tetragonal AcAuSb2 (space group P4/nmm, #129) (element: Au) was studied in r2SCAN, with a core hole, where its mean Au 4f7/2 binding energy with a core hole equals 84.28 eV and its range of the Au 4f7/2 binding energies over the sites equals 0.00 eV.